Simulation summary

* polar orthorhombic (Pca21) Hf0.5Zr0.5O2 with Al on 6.25% of the cation sites and P on 6.25% of the cation sites, stress-free, one quasi-random Hf14Zr14Al2P2O64 cell, single domain, axis 1 the long one and 3 along the polarization as counted from fluorite: PBEsol (remark: not checked against measurements; uncertain, as one strain is very soft) d31 -3.5 pm/V, d32 -2.8 pm/V, d15 -2.3 pm/V, d24 10.6 pm/V
* Pca2₁ Hf₀.₅Zr₀.₅O₂ with Y on 6.25% and P on 6.25% of the cation sites, fully relaxed, one Hf₁₄Zr₁₄Y₂P₂O₆₄ special quasirandom structure (SQS), single-domain, x_1 along the long axis and x_3 along P, with P referenced to fluorite: LDA (remark: not checked against measurements) d31 0.0 pm/V, d32 -3.7 pm/V, d15 1.9 pm/V, d24 11.6 pm/V